formula & space group & theory & result \\
\hline
Cu4 Rh1 W1 & F-43m, no. 216 & HISS & density of states within about 0.2 eV of the Fermi level 0.387 states/eV per atom \\
Al1 Nb1 Rh2 & P4/mmm, no. 123 & WC+SOC & density of states within about 0.2 eV of the Fermi level 0.549 states/eV per atom; mean Fermi velocity 5.615 10⁵ m/s \\
Ag1 Au2 In2 & P-3m1, no. 164 & PBEsol & computed band gap 0.0 eV \\
Mg1 S5 Sr4 & I4/mmm, no. 139 & PET-MAD-S 1.6 (machine-learned potential) & formation energy -2.3 eV/atom \\